First-principles data

CH2CH(O)CHCH* dissociation into CH2CHO* and C2H2* on Mo(110) by harmonic transition-state theory on rev-vdW-DF2 (remark: this method missed its lab check on barriers; the barrier may be too low, as DFT didn't follow the whole path) → log10 of the forward rate constant in s⁻¹ (200 °C) 9.7, log10 of the forward rate constant in s⁻¹ (300 °C) 10.3, log10 of the forward rate constant in s⁻¹ (400 °C) 10.7, log10 of the backward rate constant in s⁻¹ (300 °C, per site at unit coverages) 0.3
surface dissociation step CHC* + * → C2* + H* on Hf/N-terminated HfN(100) by harmonic transition-state theory on rev-vdW-DF2 (remark: this method missed its lab check on barriers; the program warned about an electronic state) → log10 of the forward rate constant in s⁻¹ (200 °C) -2.0, log10 of the forward rate constant in s⁻¹ (300 °C) 0.6, log10 of the forward rate constant in s⁻¹ (400 °C) 2.5, log10 of the backward rate constant in s⁻¹ (300 °C, per site at unit coverages) 3.2
reaction Ir(EtCp)(cod)* → Ir(cyclo[CCH2CH2CHCHCH2CH2CH])(EtCp)* + H* on Ir(111) precovered with 5.0 O per nm², 1.61 nm² cell, cod: 1,5-cyclooctadiene by RPBE//rev-vdW-DF2 (remark: the barrier may be too high, as the path starts above the reactants' lowest state) → activation barrier from the adsorbed reactant 1.60 eV, energy of the transition state less that on the clean surface, both relative to the gas 0.36 eV
Ru2Si (space group #62), isolated [001] nanowire with a diameter of 0.45 nm, made, wire stoichiometry Ru6Si3, 9 atoms in the 1D unit cell, temperature 300 K, axial current flow by DFT (r2SCAN) (remark: not checked against measurements; partly reconstructed from the ideal cut; magnetic here, unlike the bulk, perhaps spuriously; a lower magnetic state may have been missed) → ballistic conductance (Fermi level shifted by -0.2 eV) 1.09 G₀, ballistic conductance (Fermi level shifted by -0.1 eV) 0.515 G₀, ballistic conductance (Fermi level shifted by +0.1 eV) 0.546 G₀, ballistic conductance (Fermi level shifted by +0.2 eV) 1.46 G₀
the gas-phase reaction TeBr2 + H2O → TeBr(OH) + HBr by PBE0-D3(BJ) → magnitude of the transition state's imaginary frequency 474 cm-1, O-H distance in the transition state (breaking bond) 1.353 Å, Te-Br distance in the transition state (breaking bond) 3.122 Å, Br-H distance in the transition state (forming bond) 1.590 Å, Te-O distance in the transition state (forming bond) 2.036 Å
aluminum-doped ZrO2, antipolar orthorhombic phase (Pbca), 6.25% of cation sites doped, 1.56% of oxygen sites vacant as compensation, Zr30Al2O63 SQS supercell, one configuration, matched to the polar phase's (001) plane at 0% biaxial strain, own lowest-energy orientation by r²SCAN+rVV10 → effective coordination number of Al 4.8, mean bond length of Al 1.905 Å, effective coordination number of Zr 6.7, mean bond length of Zr 2.143 Å, effective coordination number of O 3.3, mean bond length of O 2.123 Å
free pair of neutral nitrogen and iodine atoms, lowest state found, classical two-body scattering using the repulsive portion of V(R), COM collision energy by scalar-relativistic PBE0 (remark: not checked against measurements) → momentum-transfer cross section (at 100 eV) 3.15 Å², momentum-transfer cross section (at 300 eV) 1.82 Å², momentum-transfer cross section (at 1000 eV) 0.866 Å², momentum-transfer cross section (at 3000 eV) 0.384 Å²
Sr interstitial in carbon-doped oxide (SiCOH) with CH3:Si = 2:3, EF = (E_VBM + E_CBM)/2 by DD-PBE0 on r²SCAN geometries (remark: not checked against measurements; the glass is a bond-switching model) → most stable charge state 2 e